rhombohedral OsTlO3 (R-3, rhombohedral), (11-20) surface, 10.7 Å thick film by DFT-r2SCAN → E_vac − E_VBM 4.20 eV
orthorhombic MoRu2Ni (Imm2, orthorhombic), (100) surface, 6.8 Å thick film by DFT-r2SCAN → mean distance to the closest neighbouring atom 2.512 angstrom, vertical distance between the film's topmost and bottommost nuclei 5.257 angstrom, minimum distance between any two atoms 2.473 angstrom
tetragonal PbCdZn2Se4 (I-4, tetragonal), (100) surface, 9.2 Å thick film by vdW-DF2 → conduction band minimum below the vacuum level 3.98 eV
monoclinic CsHSe (P2_1/m, monoclinic), (110) surface, 10.8 Å thick film by DFT-PBEsol → E_vac − E_VBM 4.23 eV
L12 TaRh3 (Pm-3m), (111) surface, 17.8 Å film by DFT (LDA) (remark: doubtful: it includes the strain energy of another functional's geometry) → surface formation energy 2.91 J m-2
Rh2NiZn3 (P-3m1), (10-10) surface, 7.2 Å film by DFT-HSE06 → work function 4.55 eV
monoclinic InGa4AlSb6 (P2, monoclinic), neutral V(Ga) (site 1 of 2), relative to the pure elements, supercell of 24 atoms by PET-OMAD-S (machine-learned potential) → energy of formation 2.13 eV
monoclinic CaAuBiSe3 (P2_1/m, monoclinic), (100) surface, 15.1 Å thick film by DFT-HSE06 → calculated electronic band gap 1.15 eV
monoclinic tungsten diphosphide, (010) surface, 7.9 Å thick film by optB88-vdW → near-Fermi-level density of states (DOS, window half-width ≈ 0.2 eV) 0.523 states/eV per atom
hexagonal VRh3 (P6_3/mmc, hexagonal) by HSE12 → calculated electronic band gap 0.00 eV
tetragonal GdCoSi3 (I4mm, tetragonal), (100) surface, 4.0 Å thick film by PBEsol+SOC → net spin moment 1.41 μB/atom
U2CrN3 (Immm), (010) surface, 7.4 Å film by DFT-PBEsol (remark: doubtful) → net spin moment 0.62 μB/atom
monoclinic Hf3S2Se3Te (Cm, monoclinic), nanosheet, 1L nanosheet by rVV10 → E_form -1.23 eV/atom
Mg2RhAu (P4/mmm), (110) surface, 11.4 Å film by r²SCAN+D3(BJ)-ATM → surface formation energy 1.48 J m-2
hexagonal Hf6PtIn2 (P-62m, hexagonal), neutral Hf(In), 27-atom supercell by DFT-r2SCAN → mean outward displacement of first-shell atoms from the defect site -0.011 angstrom, displacement d_max of the most displaced host atom 0.057 angstrom
orthorhombic Ru3NiAl6 (Amm2, orthorhombic), neutral V(Al) (site 2 of 6), 30-atom supercell by DFT-r2SCAN (remark: doubtful: the average over energy may be far from the value at the Fermi level itself, and can even change the other way) → near-Fermi-level density of states (DOS, window half-width ≈ 0.4 eV) 0.339 states/eV per atom
trigonal Ba7Al13 (P-3m1, trigonal), Ga(Al) (6-fold site), sublattice concentration 1/26 by optPBE-vdW → near-Fermi-level density of states (DOS, window half-width ≈ 0.4 eV) 0.473 states/eV per atom
tetragonal MnFeAl (I4mm, tetragonal) by DFT (LDA) → net spin moment 0.00 μB/atom
hexagonal CaNi2Ga (P6_3/mmc, hexagonal), (11-20) surface, 10.2 Å thick film by DFT-HSE06 (remark: doubtful: it includes the strain energy of another functional's geometry) → surface formation energy 1.33 J m-2
alpha-SnSe (Pnma) by r²SCAN+rVV10 → calculated electronic band gap 0.89 eV; vs lab value: band gap 0.9 eV (orthorhombic)
WRu2Zn (Fm-3m), (110) surface, 6.4 Å film by vdW-DF3-opt1 (remark: doubtful: it includes the strain energy of another functional's geometry) → surface formation energy 2.79 J m-2
tetragonal Mn2Pd3 (I4/mmm, tetragonal), (001) surface, 15.5 Å thick film by DFT (LDA) (remark: not the ground state; doubtful: it includes the strain energy of another functional's geometry) → surface formation energy 1.85 J m-2
ZrPtSi (P63mc), (10-10) surface, 14.6 Å film by DFT-r2SCAN → near-Fermi-level density of states (DOS, window half-width ≈ 0.2 eV) 0.425 states/eV per atom
tetragonal CaRhBi2 (P4/nmm, tetragonal), (101) surface, 8.2 Å thick film by DFT-PBEsol → surface formation energy 0.59 J m-2